Simulation summary

PBEsol predicts that Cd2ZnSeTe2 (space group Cm) has a CBM effective mass of 0.06 m₀.
PBEsol gives Mg2TiO4 (space group P-1) (remark: doubtful) a CBM effective mass of 2.13 m₀.
rev-vdW-DF2 gives ordered W0.5Mo0.5S1.5Te0.5 (space group Pm) a CBM effective mass of 0.66 m₀.
rev-vdW-DF2 predicts that Cu2MoSe4 (space group P-42m) has a CBM effective mass of 0.96 m₀.
LAK predicts that ordered AgZn2Al0.5Ga0.5O4 (space group Amm2) has a CBM effective mass of 0.25 m₀.
LDA (VWN) predicts that In2PbF4 (space group I4/mmm) has a CBM effective mass of 0.29 m₀.
r2SCAN gives Na4GaI5 (space group C2/m) (remark: doubtful) a CBM effective mass of 0.57 m₀.
WC gives ordered InTe0.5S0.5 (space group Pmn21) a CBM effective mass of 0.18 m₀.